First-principles data

Q: What does PBEsol give for the band of the Hf-H stretch of HfH bonded to four O (one mode per cell) at the reacting site after the step O-Hf(OMe)3* → O-HfH(OMe)2* + H2C=O (earlier: Hf(OMe)4 monomer binds at O-H and loses OMe as MeOH) on α-cristobalite SiO2(101) with 4.9 single silanols per nm² (1.6 nm² cell) (remark: not checked against measurements; another conformer than in r2SCAN+rVV10; the product may have lower forms)?
A: The infrared intensity (per cell, field normal to the surface) is 160 km/mol.